Within HSE06, a Ni-on-Pt substitution in Al1 Ga1 Pt2 Sr1 (I$\bar{4}$m2) (1 in 10) is found to have a substitution energy of 1.7 eV.
Within PBE0, a vanadium-on-Ge substitution in As2 Ge1 Te4 (R$\bar{3}$m) (1 in 4) is found to have a computed widest gap near the Fermi level of 0.841 eV, a computed gap between filled and empty levels of 0.841 eV, a net spin moment of the cell of 3 μB and a largest spin moment on one atom of 2.733 μB.
A film, in (110) orientation, of Br6 Cs2 Na1 Ti1 (about 8 Å thick, with I for the outermost Br) was studied in r2SCAN, where its net moment equals 0.1 μB per atom.
Within r2SCAN, K2I3Br (C2/m) is found to have a volume of 48 Å³ per atom.
A Pt-on-Ti substitution in titanium monosulfide (TiS) (P6$_3$/mmc) (1 in 18) was studied in r2SCAN, where its lattice constant a equals 3.309 Å, its lattice constant c equals 6.354 Å, its mean distance from the doped site to its 6 nearest neighbours equals 2.609 Å and its change in volume per atom equals 1.860 %.
Within r2SCAN, the (010) surface of BaMg5Pt2 (Immm) (4.1 Å film) is found to have a work function of 3.1 eV.
Within r2SCAN, a neutral O vacancy (site 3 of 6) in HfTi2O6 (P1) (36-atom cell) (remark: doubtful: two programs disagree under PBEsol) is found to have a net spin moment of the cell of 2 μB.
Within HSE06, LaCu2P2 (P-3m1) is found to have a density of states within about 0.2 eV of the Fermi level of 0.456 states/eV per atom.
Within vdW-DF, a neutral Bi vacancy defect (site 2 of 2) in Bi4 In1 Se7 (P$\bar{3}$m1) (36-atom cell, from the pure elements) (remark: doubtful: it includes the strain energy of another functional's geometry) is found to have a defect formation energy of 1.6 eV.
Within PBEsol, a neutral Nb interstitial in N1 Nb1 Ti3 (Pm$\bar{3}$m) (35-atom cell, from the pure elements) is found to have a defect formation energy of 4.7 eV.
Within HSE06, a (110)-oriented ordered PbSn$_2$S$_{1.5}$Se$_{1.5}$ surface (P2/m) (7.2 Å film) is found to have a computed smallest direct gap of 0.997 eV.
NbTe4 (P4/mcc) was studied in r2SCAN, where its energy of formation equals -0.4 eV per atom.
Zr substituting for Sc in NaScP2S6 (Fdd2) (1 in 4) was studied in r2SCAN, where its net spin moment of the cell equals 1 μB and its largest spin moment on one atom equals 0.502 μB.
a (10$\bar{1}$0)-oriented Ir1 Ta3 Zr2 surface (P6$_3$/mmc) (4.8 Å film) was studied in PBEsol, where its density of states within about 0.2 eV of the Fermi level equals 1.527 states/eV per atom.
Within HISS, a (100)-oriented La1 Mg1 Sn1 surface (P4/nmm) (4.6 Å film) is found to have a density of states within about 0.2 eV of the Fermi level of 0.736 states/eV per atom.
Within HSE06, a (110) film of Pb3S2I2 (about 12 Å thick (on the ordered crystal's own axes), with Ge for the outermost Pb) is found to have a computed band gap of 2.5 eV.